Simulation summary

trigonal IrGe₄ (#152), substitutional Ti impurity at the Ir site (Ti_Ir), on 1 of 6 sublattice sites | r²SCAN | cell length a 6.256 Å | c-axis length 7.948 Å | ⟨d_NN⟩ (dopant site, 8-fold coordination) 2.635 Å | relative variation of the volume per atom 2.067 %
rhombohedral Cd₂AlIn₃O₈ (#166) | PBEsol+D3 (remark: doubtful: it includes the strain energy of another functional's geometry) | CdIn₂O₄–CdAl₂O₄ mixing energy (Fd3̄m endmembers as reference) 25.36 meV per atom
tetragonal La₂Pd₄NiSb₃ (#115), neutral La vacancy (V_La), 30 atoms per supercell | r²SCAN | mean outward displacement of first-shell atoms from the defect site 0.010 Å | max. displacement of host atoms 0.516 Å
tetragonal InAlS₂ (#140), (100) surface plane, 7.8-Å-thick slab | r²SCAN | ionization potential (IP) 5.16 eV
monoclinic Na₂ScCrSe₄ (#10) | r²SCAN | maximum site-projected spin moment 3.091 Bohr magnetons
trigonal RuCoCu₂Al₆ (#156), neutral Al vacancy (V_Al) (site 4 of 6), 40-site supercell, all Δμ = 0 relative to the elemental phases | PBEsol | defect formation enthalpy ΔH_f 3.11 eV
rhombohedral Sc₃Ni₈In (#160), substitutional Ga impurity at the In site (Ga_In), on 1 of 4 sublattice sites | r²SCAN | cell length a 4.825 Å | c-axis length 23.70 Å | ⟨d_NN⟩ (dopant site, 16-fold coordination) 2.831 Å | relative variation of the volume per atom -0.677 %
LaYGa2 (P4/mmm) | PBEsol | elastic constant C13 52.86 GPa | elastic constant C33 93.50 GPa | elastic constant C44 50.06 GPa | Poisson's ratio (Hill) 0.280 | polycrystalline P-wave velocity 4.135 km/s | polycrystalline shear wave velocity 2.286 km/s